Crystal  Space group  Theory  Result  experiment
KCu$_{3}$Te$_{3}$  Fmmm  r2SCAN+rVV10  volume 26.3 Å³ per atom  -
AgP$_{2}$O$_{6}$  P2$_{1}$  DFT-r2SCAN  calculated band gap 0.97 eV  -
Ta2VRe  Fm-3m  DFT-r2SCAN  bulk modulus 215 GPa  -
CdNi$_{4}$Mn$_{7}$F$_{24}$  P2  r2SCAN+U  formation energy -2.69 eV per atom  -
TlCuS  Pnma  r2SCAN+rVV10  density 7.95 g/cm³; energy above competing phases -17 meV/atom; cohesive energy 3.54 eV/atom  -
Al$_{2}$Se$_{3}$  Cc  r2SCAN+rVV10  density 3.89 g/cm³; cohesive energy 4.11 eV/atom  density 3.91 g/cm³ (monoclinic); Al2Se3 (phase not stated): cohesive energy 3.93 eV per atom (heats of formation)
InPO$_{3}$  P$\bar{4}$3m  DFT-PBE  calculated least direct gap 2.97 eV  -
NiCr$_{2}$S$_{4}$  I4$_{1}$/amd  DFT-r2SCAN  density 4.10 g/cm³; cohesive energy 4.24 eV/atom; states at Fermi level 0.47 per eV per atom  -
BiRhTe  Pca2$_{1}$  DFT-PBE  magnetic moment 0.00 μB per atom  -
ZrSnSeS2  Pnma  r2SCAN+rVV10  magnetic moment 0.00 μB per atom  -
CoNi$_{3}$Al$_{3}$Si  R3  DFT-r2SCAN  magnetic moment 0.00 μB per atom  -
Yb2InBr5  I4/mcm  DFT-HSE06  calculated band gap 2.57 eV  -